Sc6IrSb2 (space group P-62m)
functional: PBEsol
lowest optical phonon frequency at Γ (imaginary shown as negative): 46.67 cm⁻¹

Pd14CuBi (space group Amm2), neutral missing Pd atom (site 5 of 7), 32-atom cell
functional: BEEF-vdW
density of states within about 0.4 eV of the Fermi energy: 1.339 states/eV per atom

BaMg2As2O8 (space group R-3), neutral missing O atom (4-fold site), 52-atom cell, from the pure elements
functional: HSE06
remark: doubtful: it includes the strain energy of another functional's geometry
formation energy: 2.3 eV

Ta5Ti3C8 (space group C222), Nb substituting for Ti (site 2 of 2), 1 in 6
functional: MACE-MPA-0 (machine-learned potential)
substitutional energy: 0.9 eV